r2SCAN meta-GGA predicts that AlIn2N3 (Cmc2_1, #36) has a largest squared coupling factor of the longitudinal thickness mode of 6.0 %, a piezoelectric charge coefficient d_33 along the direction of its maximum of 7.4 pC/N, a maximum longitudinal piezoelectric stress coefficient of 1.38 C m⁻², a maximum e31,f of 1.08 C m⁻², a g_33,max of 60.7 mV m/N and a (e31,f²/ε)_max of 10.2 GPa.
r2SCAN meta-GGA gives stannite-type InZn2CuS4 a largest squared coupling factor of the longitudinal thickness mode of 0.4 %, a piezoelectric charge coefficient d_33 along the direction of its maximum of 2.3 pC/N, a maximum longitudinal piezoelectric stress coefficient of 0.20 C m⁻², a maximum e31,f of 0.23 C m⁻², a g_33,max of 27.1 mV m/N and a (e31,f²/ε)_max of 0.6 GPa.
r2SCAN meta-GGA predicts that ordered In0.75Al0.25N (Cm, #8) has a largest squared coupling factor of the longitudinal thickness mode of 3.5 %, a piezoelectric charge coefficient d_33 along the direction of its maximum of 6.0 pC/N, a maximum longitudinal piezoelectric stress coefficient of 1.05 C m⁻², a maximum e31,f of 0.93 C m⁻², a g_33,max of 50.8 mV m/N and a (e31,f²/ε)_max of 7.7 GPa.
r2SCAN+rVV10 predicts that Cu2SiTe3 (Cc, #9) has a largest squared coupling factor of the longitudinal thickness mode of 0.3 %, a piezoelectric charge coefficient d_33 along the direction of its maximum of 2.92 pC/N, a maximum longitudinal piezoelectric stress coefficient of 0.24 C m⁻², a maximum e31,f of 0.14 C m⁻², a g_33,max of 18.3 mV m/N and a (e31,f²/ε)_max of 0.1 GPa.
r2SCAN, with HSE06's ε∞ gives beta-gadolinium molybdate (P-42_1m, #113) a largest squared coupling factor of the longitudinal thickness mode of 0.1 %, a g_33,max of 26.2 mV m/N, a (e31,f²/ε)_max of 0.4 GPa and a maximum thickness-shear mode (TSM) coupling k² of 1.0 %.
r2SCAN+U, with HSE06's ε∞ predicts that SrNi2V2O8 (I41cd) has a largest squared coupling factor of the longitudinal thickness mode of 3.1 %, a g_33,max of 43.3 mV m/N, a (e31,f²/ε)_max of 0.0 GPa and a maximum thickness-shear mode (TSM) coupling k² of 1.0 %.
a symmetry test for piezoelectricity gives MgMo2O4 (Fd-3m) a largest squared coupling factor of the longitudinal thickness mode of 0.0 %, a piezoelectric charge coefficient d_33 along the direction of its maximum of 0.0 pC/N, an abs(d_33) of 0.0 pC/N, a maximum longitudinal piezoelectric stress coefficient of 0.00 C m⁻², a maximum e31,f of 0.00 C m⁻² and a g_33,max of 0.0 mV m/N.
r2SCAN+rVV10 predicts that AlLu3O6 (Cmc2_1, #36) has a largest squared coupling factor of the longitudinal thickness mode of 0.6 %, a piezoelectric charge coefficient d_33 along the direction of its maximum of 2.83 pC/N, a maximum longitudinal piezoelectric stress coefficient of 0.42 C m⁻², a maximum e31,f of 0.45 C m⁻², a g_33,max of 24.4 mV m/N and a (e31,f²/ε)_max of 1.7 GPa.
r2SCAN+U, with HSE06's ε∞ predicts that Ti2In3FeO10 (P2_1, #4) has a largest squared coupling factor of the longitudinal thickness mode of 0.1 %, a g_33,max of 8.5 mV m/N, a (e31,f²/ε)_max of 1.1 GPa and a maximum thickness-shear mode (TSM) coupling k² of 0.3 %.
r2SCAN meta-GGA gives βII-lithium zinc silicate a largest squared coupling factor of the longitudinal thickness mode of 6.1 %, a piezoelectric charge coefficient d_33 along the direction of its maximum of 6.6 pC/N, a maximum longitudinal piezoelectric stress coefficient of 0.84 C m⁻², a maximum e31,f of 0.75 C m⁻², a g_33,max of 96.5 mV m/N and a (e31,f²/ε)_max of 8.8 GPa.
r2SCAN+U, with HSE06's ε∞ predicts that Ba3Fe2WO9 (P63mc) has a largest squared coupling factor of the longitudinal thickness mode of 1.6 %, a g_33,max of 22.1 mV m/N, a (e31,f²/ε)_max of 1.1 GPa and a maximum thickness-shear mode (TSM) coupling k² of 2.8 %.
r2SCAN+rVV10 gives orthorhombic GeS2 (Fdd2) a largest squared coupling factor of the longitudinal thickness mode of 0.4 %, a piezoelectric charge coefficient d_33 along the direction of its maximum of 3.3 pC/N, a maximum longitudinal piezoelectric stress coefficient of 0.09 C m⁻², a maximum e31,f of 0.08 C m⁻², a g_33,max of 51.9 mV m/N and a (e31,f²/ε)_max of 0.1 GPa.